DFT results

- bare Co(0001) surface relative to amorphous SiO$_2$ with 4.1 OH nm⁻², initial uptake of tetrakis(dimethylamido)zirconium with no inhibitor, precursor partial pressure 10 Pa: transition-state theory on optB88-vdW//r2SCAN+rVV10 (no better than guessing on published processes) (remark: r2SCAN+rVV10 missed its lab check on sticking probabilities; first steps on ideal surfaces, not a film's selectivity; one patch of a glass that a learned potential made; the slab has a lower form; this approach missed its lab check on selectivity; uptake on Co(0001) may be too high; uptake on SiO2 may be too high) log10 of the uptake rate ratio of Co(0001) to SiO$_2$ at 150 °C 0.0, log10 of the uptake rate ratio of Co(0001) to SiO$_2$ at 250 °C 0.0, log10 of the uptake rate ratio of Co(0001) to SiO$_2$ at 350 °C 0.0